First-principles data

* rhombohedral Li2CuRh3S6 in R-3, no. 148: rMS-RPBEl (remark: doubtful: the cell and its end members may not have kept one structure) energy of mixing from LiRhS2 and CuRhS2 in the P-3m1 structure 4.784 meV/atom